crystal; case; theory; remark; seg. energy w.r.t. film centre (negative = favourable) [eV per N]
a free-standing (101) film of 6 cation layers cut from tetragonal (P42/nmc) HfO2; indexed on a 3.6 × 3.6 × 5.2 Å cell, bare, doped with 1 N for O and 1 F for O per 45 Å² cell, dopants in the second cation layer; PBEsol on r²SCAN+rVV10 geometries; "the same calculation in r2SCAN+rVV10 missed its lab check; includes the doped film's leaving its phase; the doped film is only metastable with the dopants in the middle"; -1.056
free-standing (-111) slab of monoclinic (P21/c) ZrO2 with 6 cation layers; bare, doped with 2 N for O and 1 O vacancy per 44 Å² cell, dopants in the outermost cation layer; r²SCAN+rVV10; this method missed its lab check; -0.543
free-standing Hf0.5Zr0.5O2 slab (parent phase: polar orthorhombic Pca21, orientation: (001), cation layers: 6); polar axis c, Hf and Zr in alternate planes, 1×2 cell, with 2 × (OH⁻ added on the positive face and H⁺ added on the negative face), doped with 2 N for O and 1 O vacancy per 53 Å² cell, dopants in the outermost cation layer at the polarization's positive face; LDA on r²SCAN+rVV10 geometries; "the same calculation in r2SCAN+rVV10 missed its lab check; includes a lasting rearrangement of the host; includes the doped film's leaving its phase with the dopants in the middle"; -0.333